First-principles data

| formula | symmetry | case | theory | remark | result |
|---|---|---|---|---|---|
| gaseous SePhCl | - | name: chloro(phenyl)selenium | binary-encounter-Bethe (BEB) theory on Hartree-Fock orbitals with an ωB97M-V threshold | this method missed its lab check | peak total electron-impact ionization cross section 19.4 Å² |
| SiO2 on 4H-SiC(1-100) | - | C atom (bonded to 1 H at 1.10 Å and 3 Si at 1.89 Å; bonded to the added H; 3.0 Å into the 4H-SiC from the interface) at interstitial H (charge +1; 2.1 Å into the 4H-SiC from the interface) in a stack | HSE | one small model of the interface | intrinsic-atomic-orbital (IAO) charge of C (ground state) -0.90 e |
| amorphous GaZnO_x (Ga/Zn = 1/5) | - | Zn atom (bonded to 4 O at 1.96 to 2.15 Å), sample 7, generated by quenching, no defect introduced | r²SCAN | such values missed their lab check; a learned potential made the glass | quadrupole coupling C_Q of ⁶⁷Zn -15.3 MHz; field-gradient asymmetry η 0.38 |
| a-In–Ga–Zn–O with cation ratio In:Ga:Zn = 1:1:2 | - | O atom (neighbours Ga at 1.81 Å (which has 4 O), Ga at 1.99 Å (4 O), In at 2.13 Å (4 O); 2.36 Å from the defect) at an O vacancy with one H 2.2 Å away (charge -1; as H on metal; the missing O was bonded to 2 Ga and 1 Zn; the metals nearest to the vacant site are Ga at 1.6 Å, Zn at 1.7 Å, Ga at 2.7 Å, Zn at 3.1 Å and Zn at 3.2 Å) | r²SCAN | such values missed their lab check; a learned potential made the glass; metals trap two of the electrons, and in HSE06 such forms are almost never as stable as charge +1; includes a lasting rearrangement of the glass | quadrupole coupling C_Q of ¹⁷O 4.72 MHz; field-gradient asymmetry η 0.38 |
| GaAlAs2 (P-4m2) with Be on 6.25% of the Ga sites (6.8×10²⁰ cm⁻³) | - | ordered alloy, periodic array of neutral dopants, at the undoped r2SCAN lattice, no spin-orbit coupling | TASK on r2SCAN geometries | the same calculation in HSE06 missed its lab check | optical effective mass along c (undoped host with as many holes in rigid bands) 0.475 m_e; optical effective mass perpendicular to c (undoped host with as many holes in rigid bands) 0.480 m_e |
| 2H-stacked WSe₂ (P63/mmc) in which manganese substitutes for 4.17% of the tungsten atoms (impurity density 6.7×10²⁰ cm⁻³) | - | bulk layered crystal, periodic neutral dopants, undoped r2SCAN+rVV10 lattice, site symmetry mm2, no SOC | LAK on r2SCAN+rVV10 geometries | not checked against measurements; another form is close in energy, and other methods may prefer it; the valence band edge is ill-defined | computed mean energy of the majority-spin Mn d level in the gap (above the valence band edge) 0.88 eV; computed bottom of the majority-spin Mn d level in the gap (above the valence band edge) 0.75 eV; computed top of the majority-spin Mn d level in the gap (above the valence band edge) 0.99 eV; filling of the majority-spin Mn d level in the gap 0.0 %; share on Mn of the majority-spin Mn d level in the gap 40 % |
| gas-phase oxidative addition TaHCp2 + Si2H6 → TaH(SiH3)2Cp2 | - | - | transition-state theory with Eckart tunneling on PW6B95-D3(BJ)//ωB97X-D3(BJ) | the same calculation in ωB97M-V missed its lab check on rates; spin-contaminated; needs a change of spin, so may be far slower; may be far slower at low pressure; strong spin-orbit coupling is left out | log10 of the rate constant in cm³ molecule⁻¹ s⁻¹ (100 °C, singlet path, high-pressure limit) -17.1; log10 of the rate constant in cm³ molecule⁻¹ s⁻¹ (200 °C, singlet path, high-pressure limit) -16.7; log10 of the rate constant in cm³ molecule⁻¹ s⁻¹ (300 °C, singlet path, high-pressure limit) -16.4; log10 of the rate constant in cm³ molecule⁻¹ s⁻¹ (400 °C, singlet path, high-pressure limit) -16.1 |
| the reaction Al(CH3)3* → Al(CH3)2* + CH3* on Al-terminated Al3Ta(110) precovered with 8.6 CH3O per nm² | - | 1.4 nm² cell | rev-vdW-DF2 | the layer has a lower arrangement that the search missed; the saddle has no imaginary mode on a rigid slab; the surface itself rearranges; the layer rearranges into a higher form than its reference, and a lower one may exist; getting through the layer probably has a higher barrier | Al-C distance in the transition state (breaking bond) 2.75 Å; net Bader charge on the adsorbate in the transition state -0.63 e; zero-point correction to the forward barrier 0.12 eV |
| rutile germania | P4₂/mnm, No. 136 | Zn-on-Ge substitution, spin magnetic moments of 1 and 0 μB in charge states -1 and -2, respectively | HISS | such values missed their lab check | relaxation energy (charge -1, from the geometry of charge -2) 0.77 eV; Huang Rhys factor (charge -1, from the geometry of charge -2) 11; effective phonon energy (charge -1, along the -1/-2 configuration coordinate) 62 meV; relaxation energy (charge -2, from the geometry of charge -1) 0.83 eV; Huang Rhys factor (charge -2, from the geometry of charge -1) 11; effective phonon energy (charge -2, along the -1/-2 configuration coordinate) 66 meV |
| reaction Mo(PhEt)* + O* → Mo* + cyclo[C(CH2CH3)(O)CHCHCHCHCH]* on Mo(110) | - | PhEt: ethylbenzene | harmonic transition-state theory on rev-vdW-DF2 | this method missed its lab check on barriers; an adsorbate's ring lies on the surface, and has nearly left its metal; the saddle is only one stage's, and another may be higher; the barrier may be far too high, as the path may not begin at the reactant's lowest pose; DFT didn't follow the whole path | log10 of the forward rate constant in s⁻¹ (200 °C, per site at unit coverages) -18.4; log10 of the forward rate constant in s⁻¹ (300 °C, per site at unit coverages) -13.0; log10 of the forward rate constant in s⁻¹ (400 °C, per site at unit coverages) -9.3 |
| Co | Fm-3m | free-standing 3 nm thick (111) film, 15 atomic layers, 300 K, current along [10-1], by projection on atomic spheres | GGA-PBEsol | - | share of the ballistic conductance carried by surface states (over 75% of their weight within 5 Å of the surface) 1 % |
| PZO | Pbam, No. 55 | Ge-on-Zr substitution | r²SCAN | - | distance from the Ge atom to its nearest neighbour, O (charge +4) 1.80 Å; displacement of the Ge atom from the lattice site (charge +4) 0.22 Å; distance from the Ge atom to its nearest neighbour, O (charge 0) 1.89 Å; displacement of the Ge atom from the lattice site (charge 0) 0.06 Å; distance from the Ge atom to its nearest neighbour, O (charge -2) 2.02 Å; displacement of the Ge atom from the lattice site (charge -2) 0.28 Å |
| iridium dioxide | P4₂/mnm, No. 136 | Re-on-Ir substitution, rich limits from the elemental reference phases or the onset of spontaneous vacancy formation, neglecting secondary compound phases | RPBE on r2SCAN geometries | not checked against measurements | solution energy (Ir-rich, Re from bulk Re) -1.75 eV; solution energy (O-rich, Re from bulk Re) -3.58 eV |
| 4H-SiC (P63mc) with Tl on 1.56% of the C sites (7.6×10²⁰ cm⁻³) | - | periodic array of neutral dopants, site beside 4 Si (hexagonal), at the undoped r2SCAN lattice, site symmetry 3m, no spin-orbit coupling | HSE06 on r2SCAN geometries | not checked against measurements; another form is close in energy, and other methods may prefer it | share of the conduction band edge on Tl 2.6 %; spin splitting of the conduction band edge (minority minus majority) 0.010 eV |
| Sc-doped SrZrO₃ perovskite with 1 Sc on Zr sites and 1 interstitial hydrogen per 8 f.u. | - | most favorable arrangement found, cell and ions relaxed, space group P1, referred to pseudo-cubic axes a ≤ b ≤ c | DFT-LDA | not checked against measurements; includes local shifts around the defects | mean polar displacement of Zr along a 0.009 Å; mean polar displacement of Zr along b 0.004 Å; mean polar displacement of Zr along c 0.016 Å |
| vitreous Zr₂Al₂O₇ | - | reaction Al-O + HCl → Al-Cl + H-O of one molecule with one Al-O bond, minimum encountered when sampling such bonds | rev-vdW-DF2 on r2SCAN+rVV10 geometries | the same calculation in r2SCAN+rVV10 missed its lab check on reaction energies; a learned potential made the glass; the search is unsure in glasses with a metal; the attacked bond doesn't fully break | reaction energy (from the free gas and the empty glass, negative if favourable) 0.15 eV |
| gaseous CClBr3 | - | name: tribromochloromethane | binary-encounter-Bethe (BEB) theory on Hartree-Fock orbitals with an ωB97M-V threshold | this method missed its lab check | peak total electron-impact ionization cross section 15.9 Å² |
| monoclinic zirconium dioxide | P2₁/c, No. 14 | N-on-O substitution, 3-fold Zr-coordinated O site, mean distance 2.09 Å, total magnetic moment 1 μB for q = +2 and 0 μB for q = +1, metastable configuration for q = +1 | r²SCAN | it has rearranged away from the named sites; one charge is never the lowest (negative U); such energies were too low in their lab check | vertical emission energy if radiative (electron capture at charge +2) 1.55 eV |
| β-gallium(III) oxide | - | complex formed by a Ga-site vacancy and interstitial H, 4-fold O-coordinated Ga site, mean distance 1.84 Å, total magnetic moment 1 μB for q = +1 and 2 μB for q = 0, metastable configuration for q = +1 | DD-r2SCAN + one-dimensional multiphonon theory with HSE06 coupling | may be a broken-symmetry spin state; one charge is never the lowest (negative U); the spin is unsure; the host also self-traps holes; from an extrapolated curve; other routes probably dominate; such values missed their lab check badly, and real capture can be far faster | direct multiphonon capture cross-section at 300 K (hole capture at charge 0) 5e-18 cm² |
| the aqueous cleavage of the Si-O bond of Si(OH)2F-OSi(OH)3 (a cluster model of SiO2) by water | - | 1 further explicit water, in pure water, associative path | ωB97M-V/SMD//B3LYP-D4 | this method missed its lab check; in ωB97M-V/SMD it lies below a neighboring minimum, so is no barrier from that side | Gibbs energy of the third transition state relative to the separated reactants (Si-O breaks, 25 °C) 50.4 kJ/mol |
| dissociation of adsorbed CNH into CN* and H* on Al-terminated Ni₂Al₃(10-11) | - | - | r2SCAN+rVV10//rev-vdW-DF2 | not checked against measurements | reaction energy (each species adsorbed separately) -0.07 eV |
| solid Fe(C13H15N2)2 (C13H15N2 has SMILES CC(C)(C)[N-]c1cccc2cccnc12) | - | crystalline molecular solid, C2/c symmetry, primitive-cell Z = 4 | rev-vdW-DF2 | - | mean Fe-N bond length 1.991 Å; shortest intermolecular C-H contact 2.65 Å; shortest intermolecular H-H contact 2.17 Å; shortest intermolecular C-C contact 3.34 Å; shortest intermolecular Fe-C contact 4.33 Å |
| (0001) surface of β-Si₃N₄ with 6.0 NH₂ nm⁻² and 6.0 NH nm⁻² | - | etch step (*N)2(*NH)SiF + HF(g) + H2O(g) → (*N)(*NH)SiF2 + *NH + H2O(g) (HF breaking the Si-N back bond (to *N), with H2O as the proton's relay), cell area 1.50 nm² | ωB97M-V//r2SCAN+rVV10 | not checked against measurements; a better way to the gas may need less | desorption energy of the gaseous product 0.44 eV |
| the gas-phase oxidative addition Rh(MeCp) + CH4 → RhH(MeCp)(CH3) | - | - | PBE0-D3(BJ)//ωB97X-D3(BJ) | the same calculation in ωB97M-V missed its lab check on activation energies | transition-state enthalpy at 298 K (relative to the separated reactants, singlet path, step 2 of 2) -1.8 kJ/mol |
| α-cristobalite SiO₂(101) slab bearing 4.9 single silanols (≡Si-OH) per square nanometer of surface | - | band of the symmetric C-H stretch of CH3 bonded to Mo (one mode per cell) at the reacting site after the step O-MoCl4* + AlMe3 → O-MoMeCl3* + AlMe2Cl (earlier: MoCl5 binds at O-H and loses Cl as HCl), simulation cell of 1.6 nm² | r2SCAN+rVV10 | not checked against measurements; the product may have lower forms | infrared intensity (per cell, field normal to the surface) 0.9 km/mol |
| AlCl₃ + GeH₃ → AlCl₂ + GeH₃Cl (abstraction, gas phase) | - | - | ωB97M-V//ωB97X-D3(BJ) | - | reaction enthalpy at 298 K 81.3 kJ/mol; Gibbs energy of reaction at 100 °C and 1 bar 77.3 kJ/mol; Gibbs energy of reaction at 200 °C and 1 bar 76.3 kJ/mol; Gibbs energy of reaction at 300 °C and 1 bar 75.4 kJ/mol; Gibbs energy of reaction at 400 °C and 1 bar 74.5 kJ/mol |
| amorphous In-Ga oxide (In:Ga = 2:1) | - | O atom (neighbours Ga at 1.94 Å (which has 5 O), In at 2.13 Å (6 O), In at 2.23 Å (6 O), In at 2.27 Å (6 O)), defect-free, quenched sample 3, 1 eV broadening, energy scale calibrated to ZnO's measured peak | r2SCAN with a full core hole | not checked against measurements; a learned potential made the glass | peak cross-section of the O K-edge absorption (1st of 2 peaks) 1.32 Mb; peak cross-section of the O K-edge absorption (2nd of 2 peaks) 0.55 Mb |
| a-In–Ga–Zn–O with cation ratio In:Ga:Zn = 3:2:1 | - | O atom (bonded to 1 In and 2 Ga; to 2 In and 2 Ga without the defect; 2.66 Å from the defect) at an O vacancy (charge +2; the missing O was bonded to 1 In, 2 Ga and 1 Zn; nearest metals In at 2.3 Å, Ga at 2.3 Å, Ga at 2.4 Å, Zn at 2.9 Å and Ga at 3.0 Å) | LAK on r2SCAN geometries | such values missed their lab check; a learned potential made the glass | quadrupole coupling C_Q of ¹⁷O 4.21 MHz |
| molybdenum at the coincidence-lattice interface of copper (111) with the nitrogen-terminated (0001) face of WC-type TaN | - | 1 solute per 0.66 nm², 4:3 surface unit cell match, twist angle 30°, TaN strain -0.6% and -0.6% | r²SCAN | this method missed its lab check; an idealized interface, with no sites tried inside the TaN; the two sides sheared, so it depends on the coverage; the fracture surfaces are metastable | Rice-Wang change in the work of separation per solute atom (negative if embrittling) (solute on the TaN fracture surface) -0.87 eV; change in the work of separation per area (solute on the TaN fracture surface) -0.21 J/m² |
| the reaction (Cp)* → cyclo[CCHCHCHCH]* + H* on Al/Cu-terminated η2-CuAl(001) (axes b < c < a) | - | - | RPBE//rev-vdW-DF2 | not checked against measurements | reaction energy (each species adsorbed separately) 0.16 eV |
| ordered Mg₀.₂₅Zn₀.₇₅Se | P-43m, No. 215 | Er-on-Mg substitution, chemically ordered alloy, elemental reservoirs (Δμ_i = 0 for all species) | rev-vdW-DF2 with HSE06 band edges | the guest's 4f shell is frozen; not checked against measurements | formation energy with Fermi level in mid gap -0.53 eV; most stable charge with Fermi level in mid gap 1 e |
| GaAlAs₂ in the P-4m2 structure with 3.12% substitution of As by Si (6.8×10²⁰ cm⁻³) | - | atomically ordered alloy, neutral dopants on a regular lattice, r2SCAN cell of the dopant-free crystal, SOC off | HSE06 on r2SCAN geometries | not checked against measurements | Fermi level below the valence band edge (undoped host with as many holes in rigid bands) 0.188 eV; density of states at the Fermi level (undoped host with as many holes in rigid bands) 5.7e+21 per eV per cm³ |